DFT results

Compound, Space group, System, Method, Mean density of states in a window of roughly ±0.4 eV centred on EF [states/eV per atom]
trigonal Ir1 Sc1 Ti1, P31m, "Hf_{Ti} center, 1-in-9 replacement", HSE06, 0.720
tetragonal Ag1 Mg1 Se4 Zn2, I4̄2m, -, HSE06, 0.439
trigonal palladium silicide, P31m, -, HSE06, 0.174
LuPtAl, Pnma, "neutral C interstitial, 24-atom cell", r²SCAN+SOC, 0.421
tetragonal Ga4 Rh5 Ta1, P4/mmm, -, v2-sregTM, 0.369
trigonal Al3 Pt1 Ti1, P3m1, -, PBEsol, 0.646
hexagonal Co3 Si1 Ti2, P6₃/mmc, "Hf_{Ti} center, 1-in-12 replacement", HSE06, 0.573
triclinic P2 S3 Sb1 Y6, P1̄, "Cl_{S} center (site 2 of 2), 1-in-9 replacement", r2SCAN, 0.325
trigonal Cu1 Mo15 N16, P3m1, -, HSE06, 0.300
tetragonal Au4 Ba2 Mg1 Zn3, P4̄m2, "neutral v_{Zn} center (4-fold site), 30 atoms/cell", HSE06, 0.408
tetragonal Si2 Y3, P4/mbm, "neutral v_{Si} center, 30 atoms/cell", HISS, 0.623
trigonal Sb2 Si1 Zr6, P31m, "Nb_{Zr} center (12-fold site), 1-in-18 replacement", r²SCAN+SOC, 0.666